{"formula": "amorphous InGaZnO4", "case": "O atom (bonded to 2 In, 1 Ga and 1 Zn; 2.61 Å from the defect) at an O vacancy holding two H (charge 0; as two H on metals; the missing O was bonded to 2 Ga and 1 Zn; nearest metals Ga at 1.9 Å, Zn at 2.1 Å, Ga at 2.5 Å, Ga at 3.1 Å and Zn at 3.4 Å)", "xc": "HSE06 on r²SCAN geometries", "remark": "such values missed their lab check; a learned potential made the glass", "C_Q(¹⁷O) [MHz]": 2.09}